Calculated properties

With DFT (PBE), we obtain for ScPt₂Ag [Fm3̄m] an enthalpy of formation of -0.69 eV atom⁻¹.